Calculated properties

intermetallic Pd₃Pt₄Zn₂ in C2/m by DFT (r2SCAN) -> absorption cross section per particle volume (C_abs/V) for a small sphere immersed in water, 400 to 700 nm 18 μm²/μm³, absorption cross section per particle volume (C_abs/V) for a small sphere immersed in water, 700 to 1350 nm 3.1 μm²/μm³
scandium hafnium gallium carbide Sc₂HfGaC in P4/mmm by DFT (r2SCAN) -> absorption cross section per particle volume (C_abs/V) for a small sphere immersed in water, 400 to 700 nm 8.5 μm²/μm³, absorption cross section per particle volume (C_abs/V) for a small sphere immersed in water, 700 to 1350 nm 1.8 μm²/μm³
intermetallic Pd₃Pt₄Sn in Pmma by DFT (r2SCAN) -> absorption cross section per particle volume (C_abs/V) for a small sphere immersed in water, 400 to 700 nm 17 μm²/μm³, absorption cross section per particle volume (C_abs/V) for a small sphere immersed in water, 700 to 1350 nm 3.5 μm²/μm³
calcium palladium aluminum silicide Ca₂Pd₃AlSi₄ in P4̄m2 by DFT (r2SCAN) -> absorption cross section per particle volume (C_abs/V) for a small sphere immersed in water, 400 to 700 nm 26 μm²/μm³, absorption cross section per particle volume (C_abs/V) for a small sphere immersed in water, 700 to 1350 nm 5.7 μm²/μm³
lanthanum nickel antimonide LaNiSb₂ in P4/nmm by DFT (r2SCAN) -> absorption cross section per particle volume (C_abs/V) for a small sphere immersed in water, 400 to 700 nm 19 μm²/μm³, absorption cross section per particle volume (C_abs/V) for a small sphere immersed in water, 700 to 1350 nm 6.8 μm²/μm³
intermetallic Sc₂Ag in Cmcm by DFT (r2SCAN) -> absorption cross section per particle volume (C_abs/V) for a small sphere immersed in water, 400 to 700 nm 25 μm²/μm³, absorption cross section per particle volume (C_abs/V) for a small sphere immersed in water, 700 to 1350 nm 7.6 μm²/μm³
intermetallic TaMoZn₄ in F4̄3m by DFT (r2SCAN) -> absorption cross section per particle volume (C_abs/V) for a small sphere immersed in water, 400 to 700 nm 10 μm²/μm³, absorption cross section per particle volume (C_abs/V) for a small sphere immersed in water, 700 to 1350 nm 4.2 μm²/μm³
intermetallic CaLaMgAg in P4mm by DFT (r2SCAN) -> absorption cross section per particle volume (C_abs/V) for a small sphere immersed in water, 400 to 700 nm 27 μm²/μm³, absorption cross section per particle volume (C_abs/V) for a small sphere immersed in water, 700 to 1350 nm 6.2 μm²/μm³
potassium silver chloride K₄Ag₃Cl₁₀ in I4/mmm by r2SCAN+rVV10 -> absorption cross section per particle volume (C_abs/V) for a small sphere immersed in water, 400 to 700 nm 12 μm²/μm³, absorption cross section per particle volume (C_abs/V) for a small sphere immersed in water, 700 to 1350 nm 42 μm²/μm³
B32 LiIn by DFT (r2SCAN) -> absorption cross section per particle volume (C_abs/V) for a small sphere immersed in water, 400 to 700 nm 7.4 μm²/μm³, absorption cross section per particle volume (C_abs/V) for a small sphere immersed in water, 700 to 1350 nm 3.3 μm²/μm³
BaMg6Bi4 in I4/mmm by r2SCAN+rVV10 -> absorption cross section per particle volume (C_abs/V) for a small sphere immersed in water, 400 to 700 nm 12 μm²/μm³, absorption cross section per particle volume (C_abs/V) for a small sphere immersed in water, 700 to 1350 nm 3.5 μm²/μm³
intermetallic Mo₂Cr in P3̄m1 by DFT (r2SCAN) -> absorption cross section per particle volume (C_abs/V) for a small sphere immersed in water, 400 to 700 nm 8.2 μm²/μm³, absorption cross section per particle volume (C_abs/V) for a small sphere immersed in water, 700 to 1350 nm 2.1 μm²/μm³